Simulation summary

Task: estimate the DFT (PBEsol) result for a (100)-oriented RuS2 surface (Pnnm) (6.8 Å thick film).
Answer: work function 5.0 eV